DFT results

r2SCAN+D3(BJ) gives VSeSN3Cl2 (P-1) a mean distance from Se to its 2 nearest neighbours of 1.773 Å.
rev-vdW-DF2 gives NiSe4S2F2 (Cm) a mean distance from Se to its 2 nearest neighbours of 2.336 Å.
DFT-PBEsol gives BaZnSeS (P2/m) a mean distance from Se to its 2 nearest neighbours of 2.488 Å and a mean distance from S to its 2 nearest neighbours of 2.357 Å.
DFT-PBEsol predicts that Ba2Zn2Se3S (Pm) has a mean distance from Se to its 2 nearest neighbours of 2.486 Å and a mean distance from S to its 2 nearest neighbours of 2.362 Å.
DFT-r2SCAN predicts that LaYbSeS2 (Cmc21) has a mean distance from Se to its 2 nearest neighbours of 2.824 Å.
r2SCAN+D3(BJ) predicts that Sb2Ga2SSe5 (Cm) has a mean distance from Se to its 2 nearest neighbours of 2.609 Å.
DFT-HSE06 predicts that SrCaIn2Al2TeSe7 (P1) has a mean distance from Se to its 2 nearest neighbours of 2.507 Å.